PBEsol+DMFT gives Ti4CrAlC2 (P-6m2) a largest long-lived d-shell local moment in the paramagnetic state of 2.862 μ_B and a maximum equal-time d-shell moment of 3.353 μ_B.
HSE predicts that a neutral Mg-on-Se antisite defect (site 2 of 4) in trigonal Mg₃Cd₃Se₄Te₂ (P3m1) (48-atom supercell) has a calculated gap between the highest occupied and lowest unoccupied levels of 0.000 eV.
GGA-PBEsol gives a neutral Al-on-In antisite in In3GaAl2N6 (R3) (24-atom cell, from the pure elements) an E_f of -3.16 eV.
r²SCAN gives the (110) surface of Hf5Fe4Pd (P4/mmm) (8.7 Å film) a work function of 4.32 eV.
GGA-PBEsol predicts that a (101) film of ZrRh5Al4 (about 9 Å thick (on the ordered crystal's own axes), with Mg for the outermost Al) has an avg. NN distance rNN of 2.526 Å, a separation of the outermost nuclei along the surface normal of 8.518 Å and a nearest-neighbor distance between a substituted site and the rest of the film of 2.613 Å.
PET-OMAD-S (machine-learned potential) gives a neutral vacant Si site (site 1 of 3) in monoclinic ordered Si₀.₅Sn₀.₅ (C2) (Sn-rich limit, 30-atom supercell) (remark: doubtful: a label or description may not fit the structure that was computed) an E_f of 1.67 eV.
HSE06+D3 predicts that a freestanding sheet of rhombohedral CaMgP₂Se₆ (R3) (4 layers thick) has an avg. NN distance rNN of 2.320 Å, a separation of the outermost nuclei along the surface normal of 24.42 Å and an average spacing between neighboring layers of 6.969 Å.
HLE17 gives a neutral vacant Pt site (next to 5 Se and 1 Te) in a sheet of ordered PtSe₁.₅Te₀.₅ (24-atom supercell) (remark: doubtful) a work function of 6.50 eV.
HSE gives Zr4MnRh3 (P4/mmm) a D(E) averaged from about 0.4 eV below to about 0.4 eV above EF of 0.517 states/eV per atom.
SCAN predicts that a neutral vacant Mo site in cubic MoCr₂ (Fd-3m) (Mo-rich limit, 24-atom supercell) (remark: doubtful: it includes the strain energy of another functional's geometry) has an E_f of 3.37 eV.
GGA-PBEsol gives the (110) facet of cubic Rh₂NiGe (Fm-3m) (8.3-Å-thick slab) a net magnetic moment μ of 0.29 μB/atom.
LAK predicts that a Ni-for-Si substitution in trigonal Ti₃FeAl₃Si₂ (P31m) (on 1 of 6 sublattice sites) has a D(E) averaged from about 0.4 eV below to about 0.4 eV above EF of 0.553 states/eV per atom.
GGA-PBEsol predicts that a thin film exposing the (110) face of Fe₄CoAl (around 8 angstroms thick, outermost aluminum swapped out for tin) has a calculated energy gap of 0.00 eV.
BLYP predicts that the (11-20) facet of trigonal GaPbIO₆ (P312) (7.8-Å-thick slab) has a calculated direct gap Eg,dir of 2.135 eV.
HSE03 predicts that tetragonal Ta₄MoCr (P4/mmm) has a D(E) averaged from about 0.2 eV below to about 0.2 eV above EF of 0.922 states/eV per atom.
GGA-PBEsol gives the (001) surface of Pd4Au (Immm) (13.9 Å film) a D(E) averaged from about 0.2 eV below to about 0.2 eV above EF of 1.924 states/eV per atom.
HSE gives a neutral Sn-on-Ni antisite defect in rhombohedral Ni₂AuSn₄ (R-3m) (28-atom cell, μi = μi(pure element)) (remark: doubtful: it includes the strain energy of another functional's geometry) an E_f of 2.51 eV.
GGA-PBEsol gives SrNiGa3 (I4mm) a calculated energy gap of 0.00 eV.
HSE predicts that the (100) facet of orthorhombic Mg₂In₅Bi (Pbam) (10.2-Å-thick slab) (remark: doubtful: it includes the strain energy of another functional's geometry) has a surface formation energy of 0.40 J m⁻².
PET-OMAD-S (machine-learned potential) gives tetragonal Ti₂TaMo₃ (P4mm) a C44 of 30.85 GPa, a ν_VRH of 0.382, a longitudinal sound velocity vl (polycrystalline) of 4.828 km/s, a transverse elastic wave velocity in the polycrystal of 2.107 km/s and a Debye temperature from elastic constants of 282.4 K.
DD-r2SCANH gives rhombohedral Ba₂SrLu₄O₉ (R32) a calculated energy gap of 5.59 eV.
HSE predicts that a Si-for-Se substitution in tetragonal Bi₂O₂Se (I4/mmm) (on 1 of 5 sublattice sites) has a calculated largest eigenvalue gap in the neighborhood of the Fermi level of 0.438 eV, a calculated gap between the highest occupied and lowest unoccupied levels of 0.438 eV and a total magnetization of the cell of 2 μ_B.
HSE gives a F-for-O substitution (site 3 of 3) in orthorhombic Rb₂LiAsO₄ (Cmc2₁) (on 1 of 24 sublattice sites) a cell parameter a of 5.851 Å, a cell length b of 11.98 Å, a lattice constant c of 7.894 Å, a mean dopant-site bond length (CN = 2) of 2.171 Å and a relative change in volume per atom of 1.258 %.
HSE predicts that a neutral vacant Rb site in tetragonal Rb₂CrH₅ (P4/mmm) (32-atom supercell) (remark: not the ground state) has a calculated largest eigenvalue gap in the neighborhood of the Fermi level of 2.465 eV, a calculated gap between the highest occupied and lowest unoccupied levels of 0.000 eV, a total magnetization of the cell of 11 μ_B and a maximum local spin moment of 2.328 μ_B.
HSE predicts that rhombohedral Hf₂MnCo₃ (R-3m) has a net magnetic moment μ of 0.98 μB/atom.
SevenNet-0 (machine-learned potential) predicts that tetragonal Ti₅Fe₄Rh (P4/mmm) has a lowest zone-centre optic mode frequency (negative when imaginary) of 34.56 cm⁻¹.
r²SCAN predicts that a freestanding sheet of ordered PtS₁.₅Se₀.₅ has a cell parameter a of 3.576 Å, a cell length b of 12.39 Å and a separation of the outermost nuclei along the surface normal of 2.870 Å.
PBEsol+SOC predicts that a Sc-for-W substitution in monoclinic MgWO₄ (on 1 of 4 sublattice sites) (remark: doubtful: the moment doesn't fit the electron count, so bands are partly filled on this k-mesh) has a total magnetization of the cell of 2.097 μ_B, a maximum local spin moment of 0.586 μ_B and a maximum absolute m_orb over all atomic sites of 0.005 μ_B.
r2SCAN+SOC gives tetragonal HfZrTi₃N₅ (I4mm) a D(E) averaged from about 0.4 eV below to about 0.4 eV above EF of 0.404 states/eV per atom.
HSE gives a neutral vacant Sn site (site 2 of 4) in monoclinic Sn₄GeSi₉ (Cm) (42-atom cell, μi = μi(pure element)) (remark: doubtful: it includes the strain energy of another functional's geometry) an E_f of 0.02 eV.
GGA-PBEsol gives a neutral vacant Pd site (site 1 of 3) in orthorhombic CrPd₃ (Fmmm) (32-atom supercell) a D(E) averaged from about 0.4 eV below to about 0.4 eV above EF of 1.110 states/eV per atom, a total magnetization of the cell of 0.039 μ_B and a maximum local spin moment of 3.044 μ_B.
GGA-PBEsol predicts that the (001) facet of tetragonal Y₃PSb₂ (I4/mmm) (8.9-Å-thick slab) has a work function of 4.30 eV.